HSE06 gives V_O near the a-La2O3/a-HfO2 interface (z = 4.1 Å into a-HfO2 (z = 0 at interface 2), bonding neighbors: 3 Hf) (remark: one site in one model; a metastable level; the glass itself may hold the carrier; this method missed its lab check; includes rebonding) a vertical trap level ET − EV(a-La2O3) for charge -1 → -2 of 4.92 eV, an E(q = -2, geometry of q = -1) − E(q = -2, relaxed geometry) of 0.75 eV, a vertical trap level ET − EV(a-La2O3) for charge -2 → -1 of 3.31 eV, an E(q = -1, geometry of q = -2) − E(q = -1, relaxed geometry) of 0.86 eV and a mass-weighted atomic displacement on charge capture or emission, ΔQ (-1/-2) of 8.7 amu^½ Å.

HSE06 gives interstitial O near the a-La2O3/a-SiO2 interface (5.3 Å from interface 1 in a-La2O3, coordinated by 3 La and 1 O in the +2 charge state and by 4 La in the -2 charge state) (remark: one site in one model; a metastable level; includes a wider rearrangement of the stack; the defect moves or rebonds away from this site; this method missed its lab check; includes rebonding) a vertical trap level ET − EV(a-La2O3) for charge -1 → -2 of 3.01 eV, an E(q = -2, geometry of q = -1) − E(q = -2, relaxed geometry) of 1.93 eV and a mass-weighted atomic displacement on charge capture or emission, ΔQ (-1/-2) of 11.8 amu^½ Å.